DFT results

Zr2PtAl3(10-10) slab (#194) / the study of adsorption in HSE06 (starting from r2SCAN's structures) / hydrogen adsorption energy calculated with the HSE06 hybrid functional: -1.00 eV / sulfur adsorption energy calculated with the HSE06 hybrid functional: -3.16 eV / HSE06 adsorption energy of H relative to that of S: 2.16 eV
Nb4W3(0001) slab (#166) / the study of adsorption in HSE06 (starting from r2SCAN's structures) (remark: on one of two sides that nearly tie) / hydrogen adsorption energy calculated with the HSE06 hybrid functional: -0.89 eV / nitrogen adsorption energy calculated with the HSE06 hybrid functional: -2.21 eV / HSE06 adsorption energy of H relative to that of N: 1.32 eV
defect chalcopyrite HgIn2Te4(110) slab (#82) / the study of adsorption in HSE06 (starting from r2SCAN's structures) (remark: at this coverage) / hydrogen adsorption energy calculated with the HSE06 hybrid functional: 0.78 eV
gamma-MoC(10-10) slab (#187) / the study of adsorption in HSE06 (starting from r2SCAN's structures) / hydrogen adsorption energy calculated with the HSE06 hybrid functional: -1.61 eV / chlorine adsorption energy calculated with the HSE06 hybrid functional: -2.38 eV / HSE06 adsorption energy of H relative to that of Cl: 0.77 eV
σ-Ni2P2O7(010) slab / the study of adsorption in HSE06 (starting from r2SCAN's structures) / hydrogen adsorption energy calculated with the HSE06 hybrid functional: 1.45 eV
Ti4SiC2 (Cmcm), (130) surface / the study of adsorption in HSE06 (starting from r2SCAN's structures) / hydrogen adsorption energy calculated with the HSE06 hybrid functional: -1.39 eV
HfTiN(100) slab (#65) / the study of adsorption in HSE06 (starting from r2SCAN's structures) / hydrogen adsorption energy calculated with the HSE06 hybrid functional: -1.19 eV / chlorine adsorption energy calculated with the HSE06 hybrid functional: -3.28 eV / HSE06 adsorption energy of H relative to that of Cl: 2.10 eV
Rh2HfAl(112) slab (#139) / the study of adsorption in HSE06 (starting from r2SCAN's structures) / hydrogen adsorption energy calculated with the HSE06 hybrid functional: -0.68 eV / sulfur adsorption energy calculated with the HSE06 hybrid functional: -1.951 eV / HSE06 adsorption energy of H relative to that of S: 1.27 eV
FeSi2 (Cmce), (110) surface / the study of adsorption in HSE06 (starting from r2SCAN's structures) / hydrogen adsorption energy calculated with the HSE06 hybrid functional: -0.77 eV
VMoC (P3m1), (01-11) surface / the study of adsorption in HSE06 (starting from r2SCAN's structures) / hydrogen adsorption energy calculated with the HSE06 hybrid functional: -1.22 eV / nitrogen adsorption energy calculated with the HSE06 hybrid functional: -1.84 eV / HSE06 adsorption energy of H relative to that of N: 0.62 eV
Ag4HgGe2S7(010) slab (#9) / the study of adsorption in HSE06 (starting from r2SCAN+rVV10's structures) / hydrogen adsorption energy calculated with the HSE06 hybrid functional: -0.44 eV
KCu4As2(0001) slab (#166) / the study of adsorption in HSE06 (starting from r2SCAN's structures) / hydrogen adsorption energy calculated with the HSE06 hybrid functional: 0.59 eV / CO adsorption energy (HSE06): -0.18 eV / ΔE_ads(H) − ΔE_ads(CO) (HSE06): 0.77 eV
La3Ta2P2N4(001) slab (#139) / the study of adsorption in HSE06 (starting from r2SCAN's structures) / hydrogen adsorption energy calculated with the HSE06 hybrid functional: 0.81 eV / chlorine adsorption energy calculated with the HSE06 hybrid functional: -0.35 eV / HSE06 adsorption energy of H relative to that of Cl: 1.16 eV
Sn(SCN)2(100) slab (#2) / the study of adsorption in HSE06 (starting from r2SCAN+rVV10's structures) / hydrogen adsorption energy calculated with the HSE06 hybrid functional: 1.07 eV
YZr4N4 (C2/m), (31-2) surface / the study of adsorption in HSE06 (starting from r2SCAN's structures) / hydrogen adsorption energy calculated with the HSE06 hybrid functional: -0.72 eV / chlorine adsorption energy calculated with the HSE06 hybrid functional: -2.50 eV / HSE06 adsorption energy of H relative to that of Cl: 1.77 eV
Zr4Ir2N (Fd-3m), (111) surface / the study of adsorption in HSE06 (starting from r2SCAN's structures) / hydrogen adsorption energy calculated with the HSE06 hybrid functional: -1.193 eV
Ba3NiO4(0001) slab (#148) / the study of adsorption in HSE06 (starting from r2SCAN's structures) / hydrogen adsorption energy calculated with the HSE06 hybrid functional: -1.09 eV
Na6In5SnSb6(0001) slab (#157) / the study of adsorption in HSE06 (starting from r2SCAN's structures) / hydrogen adsorption energy calculated with the HSE06 hybrid functional: -0.071 eV
Ti5NbC3(010) slab (#12) / the study of adsorption in HSE06 (starting from r2SCAN's structures) / hydrogen adsorption energy calculated with the HSE06 hybrid functional: -1.28 eV / nitrogen adsorption energy calculated with the HSE06 hybrid functional: -2.66 eV / HSE06 adsorption energy of H relative to that of N: 1.377 eV
BaRuB(001) slab (#129) / the study of adsorption in HSE06 (starting from r2SCAN's structures) / hydrogen adsorption energy calculated with the HSE06 hybrid functional: -0.704 eV
tetragonal PrVO4(100) slab (#141) / the study of adsorption in HSE06 (starting from r2SCAN's structures) / hydrogen adsorption energy calculated with the HSE06 hybrid functional: -0.19 eV
α-SrCN2 (Pnma), (100) surface / the study of adsorption in HSE06 (starting from r2SCAN's structures) / hydrogen adsorption energy calculated with the HSE06 hybrid functional: 1.46 eV
Cu2GeTeS2 (Imm2), (010) surface / the study of adsorption in HSE06 (starting from r2SCAN+rVV10's structures) (remark: at this coverage) / hydrogen adsorption energy calculated with the HSE06 hybrid functional: 0.55 eV
ordered Hf0.5Zr4.5In(001) slab (#123) / the study of adsorption in HSE06 (starting from r2SCAN's structures) / hydrogen adsorption energy calculated with the HSE06 hybrid functional: -1.08 eV / OH adsorption energy (HSE06): -2.042 eV / ΔE_ads(H) − ΔE_ads(OH) (HSE06): 0.96 eV